Calculated properties

DD-RSH-CAM gives a vanadium substitutional on Ga in ordered Ga0.25Al0.75P [P-43m] (ordered alloy) a distance from the V atom to its nearest neighbour, P (charge 0) of 2.40 Å, a displacement of the V atom from the lattice site (charge 0) of 0.01 Å, a distance from the V atom to its nearest neighbour, P (charge -1) of 2.46 Å and a displacement of the V atom from the lattice site (charge -1) of 0.12 Å. PBE0-D3(BJ)//ωB97X-D3(BJ) predicts that the gas-phase dissociative ionization e⁻ + W(CO)5(thf) → W(CO)4(thf) + CO⁺ + 2 e⁻ (thf: tetrahydrofuran) (remark: not checked against measurements) has a thermochemical threshold energy at 0 K of 15.73 eV. ωB97M-V/SMD//B3LYP-D4 gives the HCl-mediated splitting of the In–O bond in the In(OH)2(H2O)-OSi(OH)3 cluster model of indium silicate in aqueous media (route starting with metal binding of the new group, in 1 M pre-associated etchant with 3 extra explicit solvent waters) (remark: this method missed its lab check; the metal has fewer neighbors than in many solids, so may react far more easily than its film; the metal may hold too few waters; ωB97M-V's barriers on metals are below measured ones; forms with a further bridge, which can be much lower, were left out) a gas-phase electronic part of the Gibbs energy barrier at 25 °C of 0.5 kJ/mol, a continuum solvation part of the Gibbs energy barrier at 25 °C of 31.3 kJ/mol, a zero-point part of the Gibbs energy barrier at 25 °C of -3.3 kJ/mol, a thermal enthalpy part of the Gibbs energy barrier at 25 °C of -3.4 kJ/mol and an entropic (-TΔS) part of the Gibbs energy barrier at 25 °C of 6.4 kJ/mol. HISS predicts that a Cu substitutional on Ga in gallium antimonide (GaSb) (μ_tot(q = -1) = 1 μB, μ_tot(q = -2) = 0 μB) (remark: depends on the cell's size; from an extrapolated curve; such barriers missed their lab check, and real ones can be far lower) has a classical capture barrier from the configuration-coordinate curves (electron capture at charge -1) of 1.50 eV and a classical capture barrier from the configuration-coordinate curves (hole capture at charge -2) of 0.37 eV. r2SCAN on HSE06 geometries gives Mo at an interstitial site in 4H-silicon carbide [P63mc] (4H polytype, charge +1, spin 1/2, about C3v symmetry, nucleus: Si with 4 C at 1.88 to 1.89 Å, 3.67 Å from the atom with the most spin, mean of 3 alike) a net spin on the atom (in its Voronoi cell) of 0.006 electrons. harmonic transition-state theory on r2SCAN+rVV10//rev-vdW-DF2 predicts that the reaction Mo(CH2CHCH2)Cp(CO)* → Mo(CH2CHCH2)(CO)* + (Cp)* on Mo(321) (remark: the same calculation in rev-vdW-DF2 missed its lab check on barriers; an adsorbate's ring lies on the surface, and has nearly left its metal; the saddle is mainly another motion than the bond's breaking) has a log10 of the forward rate constant in s⁻¹ (200 °C) of 10.7, a log10 of the forward rate constant in s⁻¹ (300 °C) of 11.1 and a log10 of the forward rate constant in s⁻¹ (400 °C) of 11.3. r2SCAN+rVV10 gives the band of the Hf-O stretch of O bonded to Hf and Si (mixed with the motion of the slab's own bonds; one mode per cell) at the reacting site after the step O-H* + Hf(NMe2)4 → O-Hf(NMe2)3* + HNMe2 on Si0.5Ge0.5(100), with OH on each dimer's Si and H on its Ge, on alternate sides of the row (1.2 nm² per periodic cell) (remark: one random arrangement of the alloy; the product may have lower forms) a harmonic wavenumber of 453 cm-1 and a harmonic wavenumber with D in place of H of 452 cm-1. DD-PBE0 on HSE06 geometries gives a Pd substitutional on Zn in zinc oxide (ZnO) (charge 0, spin 1, about Cs symmetry, nucleus: O with 4 Zn at 1.97 to 1.99 Å, 5.11 Å from the atom with the most spin, mean of 3 alike) an isotropic ¹⁷O hyperfine coupling a of -1.12 MHz, an axial ¹⁷O hyperfine coupling b (A∥ = a + 2b) of -0.36 MHz, a quadrupole coupling eQVzz/h of ¹⁷O of 0.12 MHz and a net spin on the atom (in its Voronoi cell) of 0.004 electrons.